{"formula": "amorphous In₂O₃", "case": "O atom (bonded to 3 In at 2.04 to 2.14 Å), undefected host, quenched structure no. 3", "xc": "r2SCAN", "remark": "such values missed their lab check; a learned potential made the glass", "¹⁷O quadrupole coupling constant (C_Q) [MHz]": 5.06, "electric-field-gradient (EFG) asymmetry η": 0.59}
{"formula": "α-cristobalite SiO₂(101) with 4.9 single Si-OH groups per nm²", "case": "reaction O-SiMe2(NMe2)* + NH2 → O-SiMe(NMe2)(CH2)* + NH3 (hydrogen abstraction by a radical; following O-H* + SiMe2(NMe2)2 → O-SiMe2(NMe2)* + HNMe2; the grafted Si is bonded to one O of the surface), 1.63 nm² simulation cell", "xc": "r2SCAN+rVV10", "transition-state interatomic distance of the N–H bond made in the reaction [Å]": 1.32, "TS bond length of the C–H bond that is cleaved [Å]": 1.28, "lower bound on the magnitude of the imaginary frequency at the transition state [1/cm]": 1342}
{"formula": "an O vacancy near the interface of amorphous HfO2 on amorphous InGaZnO4", "case": "5.2 Å into the amorphous InGaZnO4 from interface 2, at a site bonded to 1 Ga + 2 In", "xc": "HISS", "remark": "one site in one model; one charge is only metastable; the glass itself may hold the carrier; includes a wider rearrangement of the stack; not converged with the cell's size; a lower structure may be missing; the same calculation in HSE06 missed its lab check", "defect level (+2/+1) above E_V of a-InGaZnO₄ [eV]": 4.31}
{"formula": "hexagonal La₂O₃", "case": "Al substitutional on La, charge 0, C3 but nearly C3v symmetry, local vibrational mode: the 3rd highest of 3, mainly a stretch of O-Al", "xc": "r2SCAN", "kinetic energy distribution (KED) fraction for the Al atom in the defect": 0.31, "fraction of the mode's kinetic energy on one O atom 1.81 Å from the defect Al atom": 0.21, "fraction of the mode's kinetic energy on an O atom 1.80 Å from the defect's Al (larger fraction of 2 such atoms)": 0.12, "kinetic energy distribution (KED) fraction for the more weakly contributing of 2 O atoms located 1.80 Å from the defect Al": 0.11, "fraction of the mode's kinetic energy on one O atom 1.79 Å from the defect Al atom": 0.10, "inclination to the c axis of the motion of the aluminum atom in the defect [deg]": 2}
{"formula": "a-InGaO (In:Ga = 3:1)", "case": "O atom (neighbours Ga at 1.82 Å (which has 4 O), In at 2.08 Å (5 O), In at 2.13 Å (5 O); 2.39 Å from the defect) at an O vacancy (charge +2; the missing O was bonded to 4 In; nearest metals In at 2.4 Å, In at 2.5 Å, In at 2.6 Å, In at 3.1 Å and In at 3.2 Å)", "xc": "LAK ΔSCF on r2SCAN geometries", "remark": "not checked against measurements; a learned potential made the glass; includes a lasting rearrangement of the glass; without the cell's charged background, about 0.2 eV higher per unit of positive charge", "E_B(O 1s) − ⟨E_B(O 1s, defect-free film)⟩ [eV]": 0.35}
{"formula": "amorphous HfO₂ surface with an OH density of 6.7 nm⁻²", "case": "reaction HfCl4 → HfCl3* + Cl* at a full inhibitor layer of 2,2,6,6-tetramethyl-3,5-heptanedione (enol) (bound by Hthd + OH* → C11H19O2* + H2O; 1.7 per nm²), 1.19 nm² periodic slab model", "xc": "HSE06-D3(BJ)//r2SCAN+rVV10", "remark": "not checked against measurements; in the adsorbed product the ligand only bridges to the surface; one patch of a glass that a learned potential made", "energy change of reaction from isolated reactants to adsorbed products [eV]": -1.03}
{"formula": "amorphous InGaZnO₄", "case": "O atom (bonded to 2 In and 1 Ga; 3.13 Å from the defect) at an O vacancy holding two H (charge 0; as two H on metals; the missing O was bonded to 1 In, 1 Ga and 1 Zn; nearest metals Ga at 1.8 Å, Zn at 2.2 Å, In at 2.3 Å, Zn at 2.8 Å and Ga at 3.6 Å)", "xc": "r2SCAN", "remark": "not checked against measurements; a learned potential made the glass; includes a lasting rearrangement of the glass; with the core hole its sign may differ", "initial-state contribution to the O 1s binding energy shift from the average over O atoms in the defect-free film [eV]": 0.30, "defect-induced initial-state shift in the O 1s binding energy of the same atom [eV]": 0.04}
{"formula": "Zn-Hf co-doped wurtzite AlN with 16.7% Zn and 16.7% Hf on the cation sites", "case": "(0001) epitaxial film, 0% biaxial strain, alloy modeled by one Al₃₂Zn₈Hf₈N₄₈ SQS", "xc": "r2SCAN+rVV10", "remark": "not checked against measurements", "a [Å]": 3.214, "c-axis lattice parameter [Å]": 5.054}
{"formula": "hexagonal N₄Si₃", "sg": "No. 176", "case": "β-Si₃N₄ prototype, sheared along [0001] on (11-20), all other stresses zero", "xc": "r2SCAN", "remark": "this method missed its lab check; the crystal gives way abruptly", "ideal shear strength τ_max (first peak of true stress vs. strain) [GPa]": 23.8}
{"formula": "the gas-phase dissociative electron attachment e⁻ + FeH → Fe⁻ + H", "xc": "B2GP-PLYP-D3(BJ)//ωB97X-D3(BJ)", "remark": "not checked against measurements; spin-contaminated", "thermochemical onset at 0 K [eV]": 1.45}
{"formula": "Cu at the Σ5 (210)[001] symmetric tilt grain boundary in fcc Ir", "case": "substituting for Ir, 1.21 solute atoms per nm²", "xc": "r2SCAN + Landauer transport", "remark": "this method missed its lab check on pure metals' clean boundaries; may not be converged", "excess specific resistance relative to the clean boundary [fΩ m²]": 0.118, "specific resistance [fΩ m²]": 0.574, "average probability of electron reflection [%]": 54.1, "Landauer–Büttiker conductance per unit area [×10¹⁵ S/m²]": 0.9422}
{"formula": "decomposition of adsorbed Ir(cyclo[C(CHCH₃)CHCHCHCH]) to an adsorbed iridium atom and adsorbed cyclo[C(CHCH₃)CHCHCHCH] on the IrAl(110) surface terminated by both aluminum and iridium", "xc": "rev-vdW-DF2", "remark": "this method missed its lab check; a much lower path may exist", "activation energy from the adsorbed reactant [eV]": 1.45}
{"formula": "hcp-Ru STGB (10-11)[1-210] with Ta solute", "case": "one solute per 0.66 nm² of boundary area", "xc": "PBEsol", "remark": "only its sign in r2SCAN was checked against measurements", "solute-induced change in the work of separation per solute atom in the Rice-Wang model, lowest-energy site on either fracture surface (negative = embrittling) [eV]": 0.09}
{"formula": "thin SiO₂ layer, melted and quenched, on top of an fcc-Ir(100) surface", "case": "areal atomic density of layer 38 nm⁻², 2 samples averaged, 118 Å² periodic surface cell", "xc": "PBEsol + Boltzmann transport", "remark": "the same calculation in r2SCAN missed its lab check; a learned potential made the layer", "diffusivity of surface scattering, 1 - p (0 if perfectly specular)": 0.721, "slope of film resistivity versus inverse thickness per surface, thick-film limit [μΩ cm nm]": 5.30}
{"formula": "cyclo[CH₂CH₂CH₂CHCH]* ⟶ cyclo[CH₂CH₂CHCHCH]* + H* on Mo₃Si(110) with Si termination", "xc": "rev-vdW-DF2", "d_TS(C-H), breaking bond [Å]": 1.71, "magnitude of the TS imaginary frequency with the slab atoms held fixed [1/cm]": 712, "net Bader charge on the adsorbate in the activated complex [e]": -0.90, "E_ZPE(TS) − E_ZPE(IS) [eV]": -0.17}
{"formula": "Si", "case": "pair made of a N interstitial and an O interstitial, charge 0, spin 1/2, about Cs symmetry, nucleus: Si with 4 Si at 2.36 to 2.43 Å, 5.63 Å from the atom with the most spin", "xc": "DD-PBE0 on HSE06 geometries", "remark": "this charge is never the stable one; the isotropic part lacks core polarization", "²⁹Si isotropic hyperfine coupling constant [MHz]": -82.6, "axial component b of the ²⁹Si hyperfine tensor (A∥ = a + 2b) [MHz]": -5.44}